{"compound": "CdZn4Se5", "space_group": "I-4m2", "system": "(100) surface, 6.2 Å film", "method": "GGA-PBEsol", "remark": "doubtful: it includes the strain energy of another functional's geometry", "γ_surf [J/m^2]": 0.5}